{"formula": "Eu2GeAs2", "sg": "Cmc21, #36", "xc": "HSE06", "maximum spin magnetic moment on a single atom [μB]": 6.711}
{"formula": "Tl2VF6", "sg": "Fm-3m, #225", "xc": "PBEsol+DMFT", "theoretical Eg [eV]": 1.3}
{"formula": "TaPtCuZn(110) surface", "sg": "F-43m, #216", "case": "thickness t = 4.3 Å", "xc": "PBEsol", "surface energy σ [J/m^2]": 1.9}
{"formula": "orthorhombic Cu2GeSe3", "sg": "Imm2, #44", "case": "Li at the Ge position (Li(Ge)), 1 in every 5 substituted", "xc": "HSEsol", "near-Fermi-level density of states (DOS, window half-width ≈ 0.4 eV) [states/eV per atom]": 0.270}
{"formula": "Ba3Ru2BiO9", "sg": "P-3m1, #164", "case": "neutral Ru vacancy defect (Vac(Ru)), 30-atom host supercell, chemical potentials taken from the elemental phases", "xc": "r2SCAN", "energy of formation [eV]": 3.9}
{"formula": "SrSiV2O8(10-10) surface", "sg": "P-3, #147", "case": "thickness t = 13.8 Å", "xc": "BEEF-vdW", "remark": "doubtful: it includes the strain energy of another functional's geometry", "surface energy σ [J/m^2]": 0.8}
{"formula": "tetragonal PbTiO3", "sg": "P4mm, #99", "case": "Sb at the Pb position (Sb(Pb)), 1 in every 8 substituted", "xc": "LDA", "remark": "doubtful: it includes the strain energy of another functional's geometry", "substitution energy [eV]": 0.9}
{"formula": "K2NaTiOF5", "sg": "I4mm, #107", "xc": "AM05", "remark": "doubtful: it includes the strain energy of another functional's geometry", "heat of formation [eV/atom]": -3.1}